When interstitial hydrogen in low-density amorphous InGaZnO4 (4.75 g/cm³) is calculated with DD-PBE0 (remark: a learned potential made the glass; not checked against measurements; some of its traps are shallow in r2SCAN, and may ionise in a larger cell), the σ of ε(+1/-1) over sites is 0.21 eV and the standard deviation among sites of the charge-state transition level (+1/-1), after any energetically downhill hop in either charge state is 0.20 eV.